1. SrAsH [P21/m], -0.8% biaxial strain in the (010) plane: PET-OMAD-S (machine-learned potential) strain energy per atom 0.535 meV atom⁻¹, mean in-plane stress σ$_∥$ (positive = tensile) -0.514 GPa
2. ordered In$_{0.5}$Ga$_{0.5}$P$_{0.5}$As$_{0.5}$ [P3m1, #156], +1.6% biaxial strain parallel to (10$\bar{1}$0), zero out-of-plane strain: PET-OMAD-S (machine-learned potential) strain energy per atom 5.646 meV atom⁻¹, mean in-plane stress σ$_∥$ (positive = tensile) 2.261 GPa
3. Mo$_2$SSe$_2$Te$_3$W [Cm, #8], under biaxial strain of -1.5% in the (001) plane: BEEF-vdW strain energy per atom 5.933 meV atom⁻¹, mean in-plane stress σ$_∥$ (positive = tensile) -2.516 GPa
4. Cu$_2$SrTe$_2$ [I4/mmm, #139], -1.2% [100] uniaxial strain: PBEsol strain energy per atom 1.040 meV atom⁻¹, uniaxial stress (tension positive) -1.131 GPa
5. MgS (magnesium monosulfide) [P4$_2$/mnm, #136], under biaxial strain of -2% in the (110) plane: r2SCAN strain energy per atom 6.080 meV atom⁻¹, mean in-plane stress σ$_∥$ (positive = tensile) -2.066 GPa
6. K3F2Br [Immm], +4.5% uniaxial strain along [100], other dimensions held: SevenNet-0 (machine-learned potential) strain energy per atom 4.239 meV atom⁻¹, uniaxial stress (tension positive) 1.013 GPa
7. AgSnSb [F-43m], +2.25% uniaxial strain along [001], other dimensions held: PBEsol+D3(BJ) strain energy per atom 3.455 meV atom⁻¹, uniaxial stress (tension positive) 2.104 GPa
8. Ge$_6$PbSi [I$\bar{4}$, #82], under biaxial strain of +1% in the (001) plane: PET-OMAD-S (machine-learned potential) strain energy per atom 1.274 meV atom⁻¹, mean in-plane stress σ$_∥$ (positive = tensile) 0.841 GPa
9. ordered Ga$_{0.25}$Al$_{0.75}$P$_{0.25}$As$_{0.75}$ [Amm2, #38], +3% biaxial strain parallel to (001), zero out-of-plane strain: PET-OMat-S (machine-learned potential) strain energy per atom 18.83 meV atom⁻¹, mean in-plane stress σ$_∥$ (positive = tensile) 4.122 GPa
10. Ca$_2$S$_4$Th [Cmmm, #65], -4.5% axial strain along [001] at fixed cross-section: PBEsol strain energy per atom 18.15 meV atom⁻¹, uniaxial stress (tension positive) -4.995 GPa
11. dolomite C$_2$CaMgO$_6$, +1.5% axial strain along [0001] at fixed cross-section: vdW-DF3-opt1 strain energy per atom 0.678 meV atom⁻¹, uniaxial stress (tension positive) 1.669 GPa
12. CaIn$_2$O$_4$ (calcium indium oxide) [Cmcm, #63], under biaxial strain of +1% in the (100) plane: PBEsol strain energy per atom 2.405 meV atom⁻¹, mean in-plane stress σ$_∥$ (positive = tensile) 3.027 GPa
13. Ga4P2AsSb [P3m1], -1% uniaxial strain along [1-100]: CAM-B3LYP strain energy per atom 0.990 meV atom⁻¹, uniaxial stress (tension positive) -1.401 GPa
14. full-Heusler TaFe2Al [Fm-3m], +2.4% biaxial strain in the (110) plane, other dimensions held: mBEEF strain energy per atom 24.00 meV atom⁻¹, mean in-plane stress σ$_∥$ (positive = tensile) 12.49 GPa
15. tetragonal strontium hafnium oxide [I4/mcm, #140], under biaxial strain of +1.5% in the (100) plane: r2SCAN strain energy per atom 6.547 meV atom⁻¹, mean in-plane stress σ$_∥$ (positive = tensile) 4.989 GPa
16. As$_4$Li$_6$LuY [C2/m, #12], under biaxial strain of +2% in the (100) plane: r2SCAN strain energy per atom 6.315 meV atom⁻¹, mean in-plane stress σ$_∥$ (positive = tensile) 2.850 GPa
17. CaKRbH₄ [#107], +1.8% shear deformation between [001] and [100]: r2SCAN strain energy per atom 0.241 meV atom⁻¹, shearing stress 0.211 GPa
18. Br$_6$PRb [C2/m, #12], +3% biaxial strain parallel to (001), zero out-of-plane strain: PBEsol strain energy per atom 2.193 meV atom⁻¹, mean in-plane stress σ$_∥$ (positive = tensile) 0.351 GPa
19. O$_8$SiSn$_6$ [F$\bar{4}$3m, #216], applied [110]–[001] shear of +2.25%: SevenNet-0+D3(BJ) (machine-learned potential) strain energy per atom -0.396 meV atom⁻¹, shearing stress 0.491 GPa
20. Ag$_2$ZnSnS$_4$ (AZTS) [I$\bar{4}$2m, #121], under biaxial strain of +0.5% in the (110) plane: PBEsol strain energy per atom 0.357 meV atom⁻¹, mean in-plane stress σ$_∥$ (positive = tensile) 0.515 GPa
21. FeMgPt$_2$ [P4/mmm, #123], under biaxial strain of +0.5% in the (001) plane: SevenNet-l3i5 (machine-learned potential) (remark: doubtful: it relaxed to a cell whose proportions differ from the given one's by over 8%) strain energy per atom 0.573 meV atom⁻¹, mean in-plane stress σ$_∥$ (positive = tensile) 1.221 GPa
22. B20 GeRu [P2$_1$3, #198], -1% [001] uniaxial strain: r2SCAN strain energy per atom 0.698 meV atom⁻¹, uniaxial stress (tension positive) -1.587 GPa
23. AlAs$_2$B [R3m, #160], under biaxial strain of -2% in the (0001) plane: LDA strain energy per atom 9.390 meV atom⁻¹, mean in-plane stress σ$_∥$ (positive = tensile) -4.385 GPa
24. ordered RuAl$_{0.75}$In$_{2.25}$ [P1, #1], under biaxial strain of -1.2% in the (001) plane: PBEsol strain energy per atom 3.312 meV atom⁻¹, mean in-plane stress σ$_∥$ (positive = tensile) -2.197 GPa
25. 3R-tungsten(IV) sulfide, -1.2% [1$\bar{1}$00] uniaxial strain: SCAN+rVV10 strain energy per atom 2.094 meV atom⁻¹, uniaxial stress (tension positive) -2.974 GPa
26. CdPb$_3$S$_5$Sn [R3m, #160], +0.5% [0001] uniaxial strain: PBEsol strain energy per atom 0.107 meV atom⁻¹, uniaxial stress (tension positive) 0.286 GPa
27. CrVO4-type indium orthovanadate, +0.8% [100] uniaxial strain: PBEsol strain energy per atom 0.379 meV atom⁻¹, uniaxial stress (tension positive) 1.126 GPa
28. CdZn3S4 [Amm2], +1.6% biaxial strain in the (001) plane: MS1 strain energy per atom 2.549 meV atom⁻¹, mean in-plane stress σ$_∥$ (positive = tensile) 1.127 GPa
29. Ba$_4$Hf$_3$O$_{10}$ [I4/mmm, #139], applied [100]–[001] shear of +2.25%: PBEsol strain energy per atom 1.486 meV atom⁻¹, shearing stress 1.393 GPa
30. B2 CoFe [Pm-3m], +1.2% biaxial strain in the (110) plane: MACE-MPA-0 (machine-learned potential) strain energy per atom 4.319 meV atom⁻¹, mean in-plane stress σ$_∥$ (positive = tensile) 4.836 GPa
31. AlB2-type yttrium disilicide, +1.2% [1$\bar{1}$00] uniaxial strain: HISS (remark: doubtful) strain energy per atom -0.296 meV atom⁻¹
32. HLaS$_2$ [P2$_1$/m, #11], -2% [100] uniaxial strain: PBEsol strain energy per atom 1.757 meV atom⁻¹, uniaxial stress (tension positive) -1.286 GPa